{"formula": "CsZnAuTe2", "sg": "Cmme", "case": "temperature: 300", "xc": "Boltzmann equation in PET-MAD, on a structure that the potential relaxed and DFT didn't", "mean lattice thermal conductivity at 300 K by the Boltzmann equation in a learned potential [W/(m K)]": 0.43, "lattice thermal conductivity in its best direction at 300 K by the Boltzmann equation in a learned potential [W/(m K)]": 0.56, "lattice thermal conductivity in its worst direction at 300 K by the Boltzmann equation in a learned potential [W/(m K)]": 0.25, "ratio of the best direction's lattice thermal conductivity to the worst's at 300 K by the Boltzmann equation in a learned potential": 2.24, "mean lattice thermal conductivity with one isotope of each element at 300 K by the Boltzmann equation in a learned potential [W/(m K)]": 0.43, "mean width of the phonons, as a share of their frequency, at 300 K by the Boltzmann equation in a learned potential [%]": 6.86}
{"formula": "aluminum oxide (Al2O3)", "sg": "R-3", "case": "temperature: 300", "xc": "Boltzmann equation in PET-MAD, on a structure that the potential relaxed and DFT didn't", "mean lattice thermal conductivity at 300 K by the Boltzmann equation in a learned potential [W/(m K)]": 12.26, "lattice thermal conductivity in its best direction at 300 K by the Boltzmann equation in a learned potential [W/(m K)]": 12.83, "lattice thermal conductivity in its worst direction at 300 K by the Boltzmann equation in a learned potential [W/(m K)]": 11.10, "ratio of the best direction's lattice thermal conductivity to the worst's at 300 K by the Boltzmann equation in a learned potential": 1.16, "mean lattice thermal conductivity with one isotope of each element at 300 K by the Boltzmann equation in a learned potential [W/(m K)]": 12.26, "mean width of the phonons, as a share of their frequency, at 300 K by the Boltzmann equation in a learned potential [%]": 1.75, "experiment": "Al2O3 (sapphire (α), R-3c): thermal conductivity = 30 W/(m K) (300 K)"}
{"formula": "Cu3Mg2SbO6", "sg": "P63/mcm", "case": "temperature: 300, grain: 50", "xc": "Boltzmann equation in PET-MAD, on a structure that the potential relaxed and DFT didn't", "mean lattice thermal conductivity at 300 K by the Boltzmann equation in a learned potential [W/(m K)]": 17.81, "mean lattice thermal conductivity with one isotope of each element at 300 K by the Boltzmann equation in a learned potential [W/(m K)]": 18.53, "mean width of the phonons, as a share of their frequency, at 300 K by the Boltzmann equation in a learned potential [%]": 1.04, "share of the lattice thermal conductivity that is tunnelling between modes at 300 K by the Boltzmann equation in a learned potential [%]": 2.11, "share of the heat-carrying phonons' scattering that is by four-phonon collisions at 300 K by the Boltzmann equation in a learned potential [%]": 6.9, "free path beyond which half of the heat is carried at 300 K by the Boltzmann equation in a learned potential [nm]": 70.6}
{"formula": "zinc sulphide (ZnS)", "sg": "F-43m", "case": "temperature: 300, grain: 20", "xc": "Boltzmann equation in PET-MAD, on a structure that the potential relaxed and DFT didn't", "mean lattice thermal conductivity at 300 K by the Boltzmann equation in a learned potential [W/(m K)]": 44.39, "lattice thermal conductivity in its best direction at 300 K by the Boltzmann equation in a learned potential [W/(m K)]": 44.39, "lattice thermal conductivity in its worst direction at 300 K by the Boltzmann equation in a learned potential [W/(m K)]": 44.39, "ratio of the best direction's lattice thermal conductivity to the worst's at 300 K by the Boltzmann equation in a learned potential": 1.00, "mean lattice thermal conductivity with one isotope of each element at 300 K by the Boltzmann equation in a learned potential [W/(m K)]": 50.77, "mean width of the phonons, as a share of their frequency, at 300 K by the Boltzmann equation in a learned potential [%]": 1.83, "experiment": "thermal conductivity = 0.26 W/(cm K) (zincblende, 300 K)"}
{"formula": "GaPON2", "sg": "Cm", "case": "temperature: 300", "xc": "Boltzmann equation in PET-MAD, on a structure that the potential relaxed and DFT didn't", "mean lattice thermal conductivity at 300 K by the Boltzmann equation in a learned potential [W/(m K)]": 42.25, "lattice thermal conductivity in its best direction at 300 K by the Boltzmann equation in a learned potential [W/(m K)]": 65.83, "lattice thermal conductivity in its worst direction at 300 K by the Boltzmann equation in a learned potential [W/(m K)]": 25.47, "ratio of the best direction's lattice thermal conductivity to the worst's at 300 K by the Boltzmann equation in a learned potential": 2.58, "mean lattice thermal conductivity with one isotope of each element at 300 K by the Boltzmann equation in a learned potential [W/(m K)]": 42.80, "mean width of the phonons, as a share of their frequency, at 300 K by the Boltzmann equation in a learned potential [%]": 0.79}
{"formula": "Ba2GaTaO6", "sg": "Fm-3m", "case": "temperature: 300", "xc": "Boltzmann equation in PET-MAD, on a structure that the potential relaxed and DFT didn't", "mean lattice thermal conductivity at 300 K by the Boltzmann equation in a learned potential [W/(m K)]": 9.58, "lattice thermal conductivity in its best direction at 300 K by the Boltzmann equation in a learned potential [W/(m K)]": 9.58, "lattice thermal conductivity in its worst direction at 300 K by the Boltzmann equation in a learned potential [W/(m K)]": 9.58, "ratio of the best direction's lattice thermal conductivity to the worst's at 300 K by the Boltzmann equation in a learned potential": 1.00, "mean lattice thermal conductivity with one isotope of each element at 300 K by the Boltzmann equation in a learned potential [W/(m K)]": 9.64, "mean width of the phonons, as a share of their frequency, at 300 K by the Boltzmann equation in a learned potential [%]": 1.83}
{"formula": "Ag3Cu8AuO6", "sg": "C2/m", "case": "temperature: 300", "xc": "Boltzmann equation in PET-MAD, on a structure that the potential relaxed and DFT didn't", "mean lattice thermal conductivity at 300 K by the Boltzmann equation in a learned potential [W/(m K)]": 1.61, "lattice thermal conductivity in its best direction at 300 K by the Boltzmann equation in a learned potential [W/(m K)]": 1.73, "lattice thermal conductivity in its worst direction at 300 K by the Boltzmann equation in a learned potential [W/(m K)]": 1.39, "ratio of the best direction's lattice thermal conductivity to the worst's at 300 K by the Boltzmann equation in a learned potential": 1.25, "mean lattice thermal conductivity with one isotope of each element at 300 K by the Boltzmann equation in a learned potential [W/(m K)]": 1.62, "mean width of the phonons, as a share of their frequency, at 300 K by the Boltzmann equation in a learned potential [%]": 3.81}
{"formula": "NiAl2GeO6", "sg": "R3", "case": "temperature: 300", "xc": "Boltzmann equation in PET-OMat, on a structure that the potential relaxed and DFT didn't", "mean lattice thermal conductivity at 300 K by the Boltzmann equation in a learned potential [W/(m K)]": 14.85, "lattice thermal conductivity in its best direction at 300 K by the Boltzmann equation in a learned potential [W/(m K)]": 16.78, "lattice thermal conductivity in its worst direction at 300 K by the Boltzmann equation in a learned potential [W/(m K)]": 13.89, "ratio of the best direction's lattice thermal conductivity to the worst's at 300 K by the Boltzmann equation in a learned potential": 1.21, "mean lattice thermal conductivity with one isotope of each element at 300 K by the Boltzmann equation in a learned potential [W/(m K)]": 15.11, "mean width of the phonons, as a share of their frequency, at 300 K by the Boltzmann equation in a learned potential [%]": 1.24}
{"formula": "Pt2VO6", "sg": "P42/mnm", "case": "temperature: 300", "xc": "Boltzmann equation in PET-OMat, on a structure that the potential relaxed and DFT didn't", "remark": "without scattering by spins", "mean lattice thermal conductivity at 300 K by the Boltzmann equation in a learned potential [W/(m K)]": 35.03, "lattice thermal conductivity in its best direction at 300 K by the Boltzmann equation in a learned potential [W/(m K)]": 39.20, "lattice thermal conductivity in its worst direction at 300 K by the Boltzmann equation in a learned potential [W/(m K)]": 32.95, "ratio of the best direction's lattice thermal conductivity to the worst's at 300 K by the Boltzmann equation in a learned potential": 1.19, "mean lattice thermal conductivity with one isotope of each element at 300 K by the Boltzmann equation in a learned potential [W/(m K)]": 35.41, "lattice thermal conductivity along a at 300 K by the Boltzmann equation in a learned potential [W/(m K)]": 32.95}
{"formula": "Rb2UMoSb2O12", "sg": "P21", "case": "temperature: 300", "xc": "Boltzmann equation in PET-OMat, on a structure that the potential relaxed and DFT didn't", "mean lattice thermal conductivity at 300 K by the Boltzmann equation in a learned potential [W/(m K)]": 1.14, "lattice thermal conductivity in its best direction at 300 K by the Boltzmann equation in a learned potential [W/(m K)]": 1.20, "lattice thermal conductivity in its worst direction at 300 K by the Boltzmann equation in a learned potential [W/(m K)]": 1.09, "ratio of the best direction's lattice thermal conductivity to the worst's at 300 K by the Boltzmann equation in a learned potential": 1.10, "mean lattice thermal conductivity with one isotope of each element at 300 K by the Boltzmann equation in a learned potential [W/(m K)]": 1.14, "mean width of the phonons, as a share of their frequency, at 300 K by the Boltzmann equation in a learned potential [%]": 5.10}
{"formula": "Al3SbTe3", "sg": "Amm2", "case": "temperature: 300", "xc": "Boltzmann equation in PET-MAD, on a structure that the potential relaxed and DFT didn't", "mean lattice thermal conductivity at 300 K by the Boltzmann equation in a learned potential [W/(m K)]": 3.94, "lattice thermal conductivity in its best direction at 300 K by the Boltzmann equation in a learned potential [W/(m K)]": 6.67, "lattice thermal conductivity in its worst direction at 300 K by the Boltzmann equation in a learned potential [W/(m K)]": 2.15, "ratio of the best direction's lattice thermal conductivity to the worst's at 300 K by the Boltzmann equation in a learned potential": 3.10, "mean lattice thermal conductivity with one isotope of each element at 300 K by the Boltzmann equation in a learned potential [W/(m K)]": 4.04, "mean width of the phonons, as a share of their frequency, at 300 K by the Boltzmann equation in a learned potential [%]": 0.90}
{"formula": "K5Na2LiSi8", "sg": "P21", "case": "temperature: 300", "xc": "Boltzmann equation in PET-MAD, on a structure that the potential relaxed and DFT didn't", "mean lattice thermal conductivity at 300 K by the Boltzmann equation in a learned potential [W/(m K)]": 0.40, "lattice thermal conductivity in its best direction at 300 K by the Boltzmann equation in a learned potential [W/(m K)]": 0.48, "lattice thermal conductivity in its worst direction at 300 K by the Boltzmann equation in a learned potential [W/(m K)]": 0.34, "ratio of the best direction's lattice thermal conductivity to the worst's at 300 K by the Boltzmann equation in a learned potential": 1.42, "mean lattice thermal conductivity with one isotope of each element at 300 K by the Boltzmann equation in a learned potential [W/(m K)]": 0.40, "mean width of the phonons, as a share of their frequency, at 300 K by the Boltzmann equation in a learned potential [%]": 5.80}
{"formula": "MgZn2As2", "sg": "P42/nmc", "case": "temperature: 300", "xc": "Boltzmann equation in PET-MAD, on a structure that the potential relaxed and DFT didn't", "mean lattice thermal conductivity at 300 K by the Boltzmann equation in a learned potential [W/(m K)]": 0.93, "lattice thermal conductivity in its best direction at 300 K by the Boltzmann equation in a learned potential [W/(m K)]": 0.98, "lattice thermal conductivity in its worst direction at 300 K by the Boltzmann equation in a learned potential [W/(m K)]": 0.85, "ratio of the best direction's lattice thermal conductivity to the worst's at 300 K by the Boltzmann equation in a learned potential": 1.15, "mean lattice thermal conductivity with one isotope of each element at 300 K by the Boltzmann equation in a learned potential [W/(m K)]": 0.94, "mean width of the phonons, as a share of their frequency, at 300 K by the Boltzmann equation in a learned potential [%]": 7.56}
{"formula": "CsCuO", "sg": "Cmcm", "case": "temperature: 300", "xc": "Boltzmann equation in PET-MAD, on a structure that the potential relaxed and DFT didn't", "mean lattice thermal conductivity at 300 K by the Boltzmann equation in a learned potential [W/(m K)]": 1.09, "lattice thermal conductivity in its best direction at 300 K by the Boltzmann equation in a learned potential [W/(m K)]": 1.94, "lattice thermal conductivity in its worst direction at 300 K by the Boltzmann equation in a learned potential [W/(m K)]": 0.52, "ratio of the best direction's lattice thermal conductivity to the worst's at 300 K by the Boltzmann equation in a learned potential": 3.72, "mean lattice thermal conductivity with one isotope of each element at 300 K by the Boltzmann equation in a learned potential [W/(m K)]": 1.10, "mean width of the phonons, as a share of their frequency, at 300 K by the Boltzmann equation in a learned potential [%]": 7.16}
{"formula": "Mg3VO4", "sg": "Pm-3m", "case": "temperature: 300", "xc": "Boltzmann equation in PET-OMat, on a structure that the potential relaxed and DFT didn't", "remark": "without scattering by spins", "mean lattice thermal conductivity at 300 K by the Boltzmann equation in a learned potential [W/(m K)]": 26.89, "lattice thermal conductivity in its best direction at 300 K by the Boltzmann equation in a learned potential [W/(m K)]": 26.89, "lattice thermal conductivity in its worst direction at 300 K by the Boltzmann equation in a learned potential [W/(m K)]": 26.89, "ratio of the best direction's lattice thermal conductivity to the worst's at 300 K by the Boltzmann equation in a learned potential": 1.00, "mean lattice thermal conductivity with one isotope of each element at 300 K by the Boltzmann equation in a learned potential [W/(m K)]": 27.87, "lattice thermal conductivity along a at 300 K by the Boltzmann equation in a learned potential [W/(m K)]": 26.89}
{"formula": "zinc tin nitride (ZnSnN2)", "sg": "I-42d", "case": "temperature: 300", "xc": "Boltzmann equation in PET-MAD, on a structure that the potential relaxed and DFT didn't", "mean lattice thermal conductivity at 300 K by the Boltzmann equation in a learned potential [W/(m K)]": 47.04, "lattice thermal conductivity in its best direction at 300 K by the Boltzmann equation in a learned potential [W/(m K)]": 49.43, "lattice thermal conductivity in its worst direction at 300 K by the Boltzmann equation in a learned potential [W/(m K)]": 45.84, "ratio of the best direction's lattice thermal conductivity to the worst's at 300 K by the Boltzmann equation in a learned potential": 1.08, "mean lattice thermal conductivity with one isotope of each element at 300 K by the Boltzmann equation in a learned potential [W/(m K)]": 54.36, "mean width of the phonons, as a share of their frequency, at 300 K by the Boltzmann equation in a learned potential [%]": 0.42}
{"formula": "SrThAs2", "sg": "I41/amd", "case": "temperature: 300, grain: 50", "xc": "Boltzmann equation in PET-OMat, on a structure that the potential relaxed and DFT didn't", "mean lattice thermal conductivity at 300 K by the Boltzmann equation in a learned potential [W/(m K)]": 6.37, "lattice thermal conductivity in its best direction at 300 K by the Boltzmann equation in a learned potential [W/(m K)]": 7.50, "lattice thermal conductivity in its worst direction at 300 K by the Boltzmann equation in a learned potential [W/(m K)]": 4.11, "ratio of the best direction's lattice thermal conductivity to the worst's at 300 K by the Boltzmann equation in a learned potential": 1.83, "mean lattice thermal conductivity with one isotope of each element at 300 K by the Boltzmann equation in a learned potential [W/(m K)]": 6.39, "mean width of the phonons, as a share of their frequency, at 300 K by the Boltzmann equation in a learned potential [%]": 1.08}
{"formula": "Cs2NaSb", "sg": "R3m", "case": "temperature: 300", "xc": "Boltzmann equation in PET-MAD, on a structure that the potential relaxed and DFT didn't", "mean lattice thermal conductivity at 300 K by the Boltzmann equation in a learned potential [W/(m K)]": 0.76, "lattice thermal conductivity in its best direction at 300 K by the Boltzmann equation in a learned potential [W/(m K)]": 0.85, "lattice thermal conductivity in its worst direction at 300 K by the Boltzmann equation in a learned potential [W/(m K)]": 0.57, "ratio of the best direction's lattice thermal conductivity to the worst's at 300 K by the Boltzmann equation in a learned potential": 1.50, "mean lattice thermal conductivity with one isotope of each element at 300 K by the Boltzmann equation in a learned potential [W/(m K)]": 0.76, "mean width of the phonons, as a share of their frequency, at 300 K by the Boltzmann equation in a learned potential [%]": 3.35}
{"formula": "Sn2Ge", "sg": "P43212", "case": "temperature: 300", "xc": "Boltzmann equation in PET-MAD, on a structure that the potential relaxed and DFT didn't", "mean lattice thermal conductivity at 300 K by the Boltzmann equation in a learned potential [W/(m K)]": 5.28, "lattice thermal conductivity in its best direction at 300 K by the Boltzmann equation in a learned potential [W/(m K)]": 5.92, "lattice thermal conductivity in its worst direction at 300 K by the Boltzmann equation in a learned potential [W/(m K)]": 4.00, "ratio of the best direction's lattice thermal conductivity to the worst's at 300 K by the Boltzmann equation in a learned potential": 1.48, "mean lattice thermal conductivity with one isotope of each element at 300 K by the Boltzmann equation in a learned potential [W/(m K)]": 5.36, "mean width of the phonons, as a share of their frequency, at 300 K by the Boltzmann equation in a learned potential [%]": 1.36}
{"formula": "L21 Ru2ZrSn", "case": "temperature: 300", "xc": "Boltzmann equation in PET-MAD, on a structure that the potential relaxed and DFT didn't", "remark": "without scattering by electrons", "mean lattice thermal conductivity at 300 K by the Boltzmann equation in a learned potential [W/(m K)]": 31.13, "lattice thermal conductivity in its best direction at 300 K by the Boltzmann equation in a learned potential [W/(m K)]": 31.13, "lattice thermal conductivity in its worst direction at 300 K by the Boltzmann equation in a learned potential [W/(m K)]": 31.13, "ratio of the best direction's lattice thermal conductivity to the worst's at 300 K by the Boltzmann equation in a learned potential": 1.00, "mean lattice thermal conductivity with one isotope of each element at 300 K by the Boltzmann equation in a learned potential [W/(m K)]": 45.76, "lattice thermal conductivity along a at 300 K by the Boltzmann equation in a learned potential [W/(m K)]": 31.13}
{"formula": "PtGa2O5", "sg": "C2/c", "case": "temperature: 300", "xc": "Boltzmann equation in PET-MAD, on a structure that the potential relaxed and DFT didn't", "mean lattice thermal conductivity at 300 K by the Boltzmann equation in a learned potential [W/(m K)]": 7.64, "lattice thermal conductivity in its best direction at 300 K by the Boltzmann equation in a learned potential [W/(m K)]": 9.07, "lattice thermal conductivity in its worst direction at 300 K by the Boltzmann equation in a learned potential [W/(m K)]": 6.27, "ratio of the best direction's lattice thermal conductivity to the worst's at 300 K by the Boltzmann equation in a learned potential": 1.45, "mean lattice thermal conductivity with one isotope of each element at 300 K by the Boltzmann equation in a learned potential [W/(m K)]": 7.66, "mean width of the phonons, as a share of their frequency, at 300 K by the Boltzmann equation in a learned potential [%]": 1.82}
{"formula": "LuCuO2", "sg": "R-3m", "case": "temperature: 300", "xc": "Boltzmann equation in PET-MAD, on a structure that the potential relaxed and DFT didn't", "mean lattice thermal conductivity at 300 K by the Boltzmann equation in a learned potential [W/(m K)]": 16.47, "lattice thermal conductivity in its best direction at 300 K by the Boltzmann equation in a learned potential [W/(m K)]": 17.56, "lattice thermal conductivity in its worst direction at 300 K by the Boltzmann equation in a learned potential [W/(m K)]": 15.93, "ratio of the best direction's lattice thermal conductivity to the worst's at 300 K by the Boltzmann equation in a learned potential": 1.10, "mean lattice thermal conductivity with one isotope of each element at 300 K by the Boltzmann equation in a learned potential [W/(m K)]": 16.62, "mean width of the phonons, as a share of their frequency, at 300 K by the Boltzmann equation in a learned potential [%]": 1.40}
{"formula": "Be2TeS", "sg": "I-42d", "case": "temperature: 300", "xc": "Boltzmann equation in PET-MAD, on a structure that the potential relaxed and DFT didn't", "mean lattice thermal conductivity at 300 K by the Boltzmann equation in a learned potential [W/(m K)]": 31.00, "lattice thermal conductivity in its best direction at 300 K by the Boltzmann equation in a learned potential [W/(m K)]": 31.40, "lattice thermal conductivity in its worst direction at 300 K by the Boltzmann equation in a learned potential [W/(m K)]": 30.22, "ratio of the best direction's lattice thermal conductivity to the worst's at 300 K by the Boltzmann equation in a learned potential": 1.04, "mean lattice thermal conductivity with one isotope of each element at 300 K by the Boltzmann equation in a learned potential [W/(m K)]": 35.41, "mean width of the phonons, as a share of their frequency, at 300 K by the Boltzmann equation in a learned potential [%]": 0.40}
{"formula": "Mg3MoN4", "sg": "P-43m", "case": "temperature: 300", "xc": "Boltzmann equation in PET-MAD, on a structure that the potential relaxed and DFT didn't", "mean lattice thermal conductivity at 300 K by the Boltzmann equation in a learned potential [W/(m K)]": 51.68, "lattice thermal conductivity in its best direction at 300 K by the Boltzmann equation in a learned potential [W/(m K)]": 51.68, "lattice thermal conductivity in its worst direction at 300 K by the Boltzmann equation in a learned potential [W/(m K)]": 51.68, "ratio of the best direction's lattice thermal conductivity to the worst's at 300 K by the Boltzmann equation in a learned potential": 1.00, "mean lattice thermal conductivity with one isotope of each element at 300 K by the Boltzmann equation in a learned potential [W/(m K)]": 57.20, "mean width of the phonons, as a share of their frequency, at 300 K by the Boltzmann equation in a learned potential [%]": 0.44}
{"formula": "AgAlSi2As4", "sg": "I-4", "case": "temperature: 300", "xc": "Boltzmann equation in PET-MAD, on a structure that the potential relaxed and DFT didn't", "mean lattice thermal conductivity at 300 K by the Boltzmann equation in a learned potential [W/(m K)]": 7.47, "lattice thermal conductivity in its best direction at 300 K by the Boltzmann equation in a learned potential [W/(m K)]": 8.22, "lattice thermal conductivity in its worst direction at 300 K by the Boltzmann equation in a learned potential [W/(m K)]": 5.98, "ratio of the best direction's lattice thermal conductivity to the worst's at 300 K by the Boltzmann equation in a learned potential": 1.38, "mean lattice thermal conductivity with one isotope of each element at 300 K by the Boltzmann equation in a learned potential [W/(m K)]": 7.52, "mean width of the phonons, as a share of their frequency, at 300 K by the Boltzmann equation in a learned potential [%]": 0.87}
{"formula": "Y2Si9O2", "sg": "P-3m1", "case": "temperature: 300", "xc": "Boltzmann equation in PET-MAD, on a structure that the potential relaxed and DFT didn't", "mean lattice thermal conductivity at 300 K by the Boltzmann equation in a learned potential [W/(m K)]": 21.07, "mean lattice thermal conductivity with one isotope of each element at 300 K by the Boltzmann equation in a learned potential [W/(m K)]": 22.22, "mean width of the phonons, as a share of their frequency, at 300 K by the Boltzmann equation in a learned potential [%]": 0.63, "share of the lattice thermal conductivity that is tunnelling between modes at 300 K by the Boltzmann equation in a learned potential [%]": 2.87, "share of the heat-carrying phonons' scattering that is by four-phonon collisions at 300 K by the Boltzmann equation in a learned potential [%]": 5.7, "free path beyond which half of the heat is carried at 300 K by the Boltzmann equation in a learned potential [nm]": 45.7}
{"formula": "VSbO4", "sg": "P-4", "case": "temperature: 300, grain: 50", "xc": "Boltzmann equation in PET-OMat, on a structure that the potential relaxed and DFT didn't", "mean lattice thermal conductivity at 300 K by the Boltzmann equation in a learned potential [W/(m K)]": 13.14, "lattice thermal conductivity in its best direction at 300 K by the Boltzmann equation in a learned potential [W/(m K)]": 14.72, "lattice thermal conductivity in its worst direction at 300 K by the Boltzmann equation in a learned potential [W/(m K)]": 12.36, "ratio of the best direction's lattice thermal conductivity to the worst's at 300 K by the Boltzmann equation in a learned potential": 1.19, "mean lattice thermal conductivity with one isotope of each element at 300 K by the Boltzmann equation in a learned potential [W/(m K)]": 13.18, "mean width of the phonons, as a share of their frequency, at 300 K by the Boltzmann equation in a learned potential [%]": 0.94}
{"formula": "ZnBe4Se5", "sg": "I-4m2", "case": "temperature: 300, grain: 20", "xc": "Boltzmann equation in PET-MAD, on a structure that the potential relaxed and DFT didn't", "mean lattice thermal conductivity at 300 K by the Boltzmann equation in a learned potential [W/(m K)]": 30.01, "lattice thermal conductivity in its best direction at 300 K by the Boltzmann equation in a learned potential [W/(m K)]": 36.19, "lattice thermal conductivity in its worst direction at 300 K by the Boltzmann equation in a learned potential [W/(m K)]": 17.65, "ratio of the best direction's lattice thermal conductivity to the worst's at 300 K by the Boltzmann equation in a learned potential": 2.05, "mean lattice thermal conductivity with one isotope of each element at 300 K by the Boltzmann equation in a learned potential [W/(m K)]": 37.20, "mean width of the phonons, as a share of their frequency, at 300 K by the Boltzmann equation in a learned potential [%]": 0.38}
{"formula": "MgMoN2", "sg": "P63/mmc", "case": "temperature: 300", "xc": "Boltzmann equation in PET-OMat, on a structure that the potential relaxed and DFT didn't", "mean lattice thermal conductivity at 300 K by the Boltzmann equation in a learned potential [W/(m K)]": 50.59, "lattice thermal conductivity in its best direction at 300 K by the Boltzmann equation in a learned potential [W/(m K)]": 63.15, "lattice thermal conductivity in its worst direction at 300 K by the Boltzmann equation in a learned potential [W/(m K)]": 25.46, "ratio of the best direction's lattice thermal conductivity to the worst's at 300 K by the Boltzmann equation in a learned potential": 2.48, "mean lattice thermal conductivity with one isotope of each element at 300 K by the Boltzmann equation in a learned potential [W/(m K)]": 60.49, "mean width of the phonons, as a share of their frequency, at 300 K by the Boltzmann equation in a learned potential [%]": 0.54}
{"formula": "LaMg2SbO6", "sg": "R3", "case": "temperature: 300", "xc": "Boltzmann equation in PET-MAD, on a structure that the potential relaxed and DFT didn't", "mean lattice thermal conductivity at 300 K by the Boltzmann equation in a learned potential [W/(m K)]": 4.54, "lattice thermal conductivity in its best direction at 300 K by the Boltzmann equation in a learned potential [W/(m K)]": 4.68, "lattice thermal conductivity in its worst direction at 300 K by the Boltzmann equation in a learned potential [W/(m K)]": 4.26, "ratio of the best direction's lattice thermal conductivity to the worst's at 300 K by the Boltzmann equation in a learned potential": 1.10, "mean lattice thermal conductivity with one isotope of each element at 300 K by the Boltzmann equation in a learned potential [W/(m K)]": 4.55, "mean width of the phonons, as a share of their frequency, at 300 K by the Boltzmann equation in a learned potential [%]": 1.95}
{"formula": "AuSi2Sb3", "sg": "Imm2", "case": "temperature: 300", "xc": "Boltzmann equation in PET-MAD, on a structure that the potential relaxed and DFT didn't", "mean lattice thermal conductivity at 300 K by the Boltzmann equation in a learned potential [W/(m K)]": 2.39, "lattice thermal conductivity in its best direction at 300 K by the Boltzmann equation in a learned potential [W/(m K)]": 2.76, "lattice thermal conductivity in its worst direction at 300 K by the Boltzmann equation in a learned potential [W/(m K)]": 2.11, "ratio of the best direction's lattice thermal conductivity to the worst's at 300 K by the Boltzmann equation in a learned potential": 1.31, "mean lattice thermal conductivity with one isotope of each element at 300 K by the Boltzmann equation in a learned potential [W/(m K)]": 2.42, "mean width of the phonons, as a share of their frequency, at 300 K by the Boltzmann equation in a learned potential [%]": 2.25}
{"formula": "ZnAl2O4", "sg": "Fd-3m", "case": "temperature: 300", "xc": "Boltzmann equation in PET-MAD, on a structure that the potential relaxed and DFT didn't", "mean lattice thermal conductivity at 300 K by the Boltzmann equation in a learned potential [W/(m K)]": 25.77, "lattice thermal conductivity in its best direction at 300 K by the Boltzmann equation in a learned potential [W/(m K)]": 25.77, "lattice thermal conductivity in its worst direction at 300 K by the Boltzmann equation in a learned potential [W/(m K)]": 25.77, "ratio of the best direction's lattice thermal conductivity to the worst's at 300 K by the Boltzmann equation in a learned potential": 1.00, "mean lattice thermal conductivity with one isotope of each element at 300 K by the Boltzmann equation in a learned potential [W/(m K)]": 26.54, "mean width of the phonons, as a share of their frequency, at 300 K by the Boltzmann equation in a learned potential [%]": 0.85, "experiment": "thermal conductivity = 27.3 W/(m K) (ceramic, 97.0% dense, xenon flash)"}